Computed values

compound, system, theory, remark, energy difference between the two domains (absolute value) [eV]
V_O at the 180° (100) DW in polar o-phase Hf0.5Zr0.5O2 (Pca2_1), "with the tetragonal pattern kept and the polar layers in register, cations ordered in planes that alternate along c, charge +2, defect at (0.25, 0.75, 0.25) of the non-polar parent's cell, 3-fold O site, one defect per 51 Å² of wall", r²SCAN+rVV10, "not checked against measurements; the defect changes its form as the wall passes; the periodic cell distorts the wall's potential step; uncorrected for its images' field, which can attract the wall", 0.069
Si-doped 180° (100) domain wall (Si on the Zr site) in the polar orthorhombic Pca2_1 phase of ZrO2, "with the tetragonal pattern kept and the polar layers in register, charge 0, defect at (0, 0, 0) of the non-polar parent's cell, one defect per 51 Å² of wall", r²SCAN+rVV10, "not checked against measurements; the defect partly reverses its neighbours; the two domains differ here, though by symmetry they shouldn't", 0.460
Al-doped 180° (010) domain wall (Al on the Hf site) in the polar orthorhombic Pca2_1 phase of Hf0.5Zr0.5O2, "with the tetragonal pattern kept and the polar layers in register, cations ordered in planes that alternate along c, at +1% biaxial strain across the polar axis, charge -1, defect at (0, 0, 0) of the non-polar parent's cell, one defect per 53 Å² of wall", r²SCAN on r²SCAN+rVV10 geometries, "not checked against measurements; uncorrected for its images' field, which can attract the wall", 0.001
substitutional La on the Hf site paired with one oxygen vacancy at the head-to-tail 90° (011) domain wall in Pca2₁ HfO2, "a twin that exchanges b and c, by the operation (a,c,b), charge +1, defect at (0.5, 0, 0.5) and (0.25, -0.25, 0.75) of the non-polar parent's cell, 3-fold O site, one defect per 74 Å² of wall", r²SCAN on r²SCAN+rVV10 geometries, "not checked against measurements; the periodic cell distorts the wall's potential step; uncorrected for its images' field, which can attract the wall", 0.279
an interstitial O at the 180° domain wall on (010) in polar orthorhombic (Pca21) HfO2, "with the tetragonal pattern kept and the polar layers in register, charge -2, defect at (0, 0, 0.5) of the non-polar parent's cell, one defect per 53 Å² of wall", r²SCAN on r²SCAN+rVV10 geometries, "not checked against measurements; the defect partly reverses its neighbours; the defect changes its form as the wall passes; uncorrected for its images' field, which can attract the wall", 0.001
V_O at the 180° (100) DW in polar o-phase ZrO2 (Pca2_1), "with the tetragonal pattern kept and the polar layers in register, charge 0, defect at (0.25, 0.75, 0.25) of the non-polar parent's cell, 3-fold O site, one defect per 51 Å² of wall", PBEsol on r²SCAN+rVV10 geometries, not checked against measurements, 0.002
N-doped 180° (010) domain wall (N on the O site) in the polar orthorhombic Pca2_1 phase of HfO2, "with the tetragonal pattern kept and the polar layers in register, charge -1, defect at (0.25, 0.75, 0.25) of the non-polar parent's cell, 3-fold O site, one defect per 53 Å² of wall", PBEsol on r²SCAN+rVV10 geometries, "not checked against measurements; uncorrected for its images' field, which can attract the wall", 0.000
Zr-doped 180° (100) domain wall (Zr on the Hf site) in the polar orthorhombic Pca2_1 phase of HfO2, "with the tetragonal pattern kept and the polar layers in register, charge 0, defect at (0, 0, 0) of the non-polar parent's cell, one defect per 51 Å² of wall", LDA on r²SCAN+rVV10 geometries, not checked against measurements, 0.000
"(Sr_Hf, V_O) defect pair at the 180° domain wall parallel to (100) in the polar orthorhombic Pca2₁ phase of HfO2", "with the tetragonal pattern reversed and the polar layers in register, charge 0, defect at (0, 0, 0) and (0.25, -0.25, 0.25) of the non-polar parent's cell, 3-fold O site, one defect per 51 Å² of wall", HSE06 on r²SCAN+rVV10 geometries, not checked against measurements, 0.013
H-doped 180° (100) domain wall (H on the O site) in the polar orthorhombic Pca2_1 phase of HfO2, "with the tetragonal pattern reversed and the polar layers in register, charge +1, defect at (0.25, 0.75, 0.25) of the non-polar parent's cell, 3-fold O site, one defect per 51 Å² of wall", PBEsol on r²SCAN+rVV10 geometries, "not checked against measurements; uncorrected for its images' field, which can attract the wall", 0.002
"(La_Hf, V_O) defect pair at the 180° domain wall parallel to (100) in the polar orthorhombic Pca2₁ phase of Hf0.5Zr0.5O2", "with the tetragonal pattern reversed and the polar layers in register, cations ordered in planes that alternate along c, charge +1, defect at (0, 0, 0) and (0.25, -0.25, 0.25) of the non-polar parent's cell, 3-fold O site, one defect per 51 Å² of wall", r²SCAN on r²SCAN+rVV10 geometries, "not checked against measurements; the defect changes its form as the wall passes; the defect's form is only metastable; uncorrected for its images' field, which can attract the wall", 0.009
yttrium substituted for hafnium at the head-to-tail 90° domain wall on the (011) plane of HfO2 (space group Pca2_1), "a twin that exchanges b and c, by the operation (a,c,b), charge -1, defect at (0.5, 0.5, 0) of the non-polar parent's cell, one defect per 74 Å² of wall", r²SCAN on r²SCAN+rVV10 geometries, "not checked against measurements; the periodic cell distorts the wall's potential step; uncorrected for its images' field, which can attract the wall", 0.025
La-doped 180° (100) domain wall (La on the Zr site) in the polar orthorhombic Pca2_1 phase of ZrO2, "with the tetragonal pattern kept and the polar layers in register, charge -1, defect at (0, 0, 0) of the non-polar parent's cell, one defect per 51 Å² of wall", PBEsol on r²SCAN+rVV10 geometries, "not checked against measurements; uncorrected for its images' field, which can attract the wall", 0.007
Al in place of Zr paired with a vacancy of O at the 180° domain wall on (010) in polar orthorhombic (Pca21) ZrO2, "with the tetragonal pattern kept and the polar layers in register, charge +1, defect at (0, 0, 0) and (-0.25, -0.25, 0.25) of the non-polar parent's cell, 3-fold O site, one defect per 54 Å² of wall", PBEsol on r²SCAN+rVV10 geometries, "not checked against measurements; uncorrected for its images' field, which can attract the wall", 0.101
"(Y_Hf, V_O) defect pair at the 180° domain wall parallel to (010) in the polar orthorhombic Pca2₁ phase of Hf0.5Zr0.5O2", "with the tetragonal pattern reversed and the polar layers in register, which is locally Pbca, cations ordered in planes that alternate along c, charge +1, defect at (0, 0, 0) and (0.25, -0.25, -0.25) of the non-polar parent's cell, 3-fold O site, one defect per 53 Å² of wall", r²SCAN+rVV10, "not checked against measurements; the defect partly reverses its neighbours; the defect changes its form as the wall passes; the defect's form is only metastable; uncorrected for its images' field, which can attract the wall", 0.137
"(Gd_Hf, V_O) defect pair at the 180° domain wall parallel to (010) in the polar orthorhombic Pca2₁ phase of Hf0.5Zr0.5O2", "with the tetragonal pattern reversed and the polar layers in register, which is locally Pbca, cations ordered in planes that alternate along c, charge +1, defect at (0, 0, 0) and (0.25, -0.25, -0.25) of the non-polar parent's cell, 3-fold O site, one defect per 53 Å² of wall", r²SCAN+rVV10, "not checked against measurements; the defect partly reverses its neighbours; the defect changes its form as the wall passes; the defect's form is only metastable; uncorrected for its images' field, which can attract the wall", 0.260